Computed values

Calculations on Pt3Sb in I4/mmm, tetragonal (geometry optimized at the r²SCAN level) with PBEsol + Boltzmann transport with a constant mean free path (remark: not checked against measurements) yield a [ρ(B) − ρ(0)]/ρ(0) (orbital, B ⊥ J, mean of three axes, Bλ = 100 T nm) of 1.2 %, a [ρ(B) − ρ(0)]/ρ(0) (orbital, B ⊥ J, mean of three axes, Bλ = 1000 T nm) of 53 %, a relative resistivity change from orbital motion in a longitudinal magnetic field, averaged over three axes at Bℓ = 100 T nm of 0.27 % and a relative resistivity change from orbital motion in a longitudinal magnetic field, averaged over three axes at Bℓ = 1000 T nm of 7.5 %.